First-principles data

Compound; Space group; System; Theory; Remark; Electron affinity (EA) [eV]
rhombohedral ordered In0.4Ga0.4Al0.2Sb(11-20) slab; R3m; 6.8 Å thick layer; PBE; -; 4.45
trigonal lutetium fluoride (LuF3); P-3m1; (11-20)-oriented surface, 3.9 Å thick layer; PBEsol; -; 2.36
rhombohedral Ca2NF(11-20) slab; R-3m; 7.1 Å thick layer; PBEsol+D3(BJ); -; 1.96
monoclinic ordered Cd0.6Zn0.4S(010) slab; Cm; 4.0 Å thick layer; HSEsol; -; 3.45
MoSSe; Cm; sheet, 1 layer; PBE+D3(BJ); doubtful; 3.73
trigonal Al2CS(11-20) slab; P3m1; 8.6 Å thick layer; r2SCAN+D3(BJ); -; 3.18
WS2; -; sheet; PBEsol; -; 3.80
orthorhombic In2AlAs2Sb(010) slab; Imm2; 4.3 Å thick layer; LDA; -; 4.03